formula; method; remark; Ea relative to separately adsorbed reactants [eV]
elementary step cyclo[C(CH(CH3)2)CHCHC(CH2)CHCH]* + O* -> cyclo[C(C(CH3)2)CHCHC(CH2)CHCH]* + OH* on the Ru(0001) surface; r2SCAN+rVV10//rev-vdW-DF2; the same calculation in rev-vdW-DF2 missed its lab check; 1.78